B1 lead(II) telluride(001) slab, 19.3-Å-thick slab; rev-vdW-DF2; E_vac − E_VBM 4.76 eV [experiment: PbTe (Fm-3m): ionisation energy 5 eV (photoemission threshold)]
GaAlP2(11-20) slab [P3m1], 5.8-Å-thick slab; revPBE+D3(BJ); E_vac − E_VBM 5.67 eV